Simulation summary

Formula, Space group, System, Method, Share of Ge s in the states at a free layer's Fermi level [%], Share of Ge p in the states at a free layer's Fermi level [%], Share of Se s in the states at a free layer's Fermi level [%], Share of Se p in the states at a free layer's Fermi level [%]
GeSe, Cmcm, orbitals: Ge Se, r²SCAN+D4, 21, 24, 0.00, 53